formula, case, functional, remark, mean initial-state O 1s binding-energy shift (relative to the same atoms without the defect) [eV]
amorphous InGaZnO4 generated with a cooling rate of 270 K/ps, "20 O atoms (those within 4 Å of the defect) at an O vacancy holding one H (charge +1; as H on metal; the missing O was bonded to 1 In and 3 Zn; nearest metals Zn at 1.9 Å, Zn at 2.3 Å, In at 2.6 Å, Zn at 2.9 Å and Ga at 3.2 Å)", r2SCAN, "not checked against measurements; a learned potential made the glass; includes a lasting rearrangement of the glass; without the cell's charged background, about 0.2 eV higher per unit of positive charge", -0.24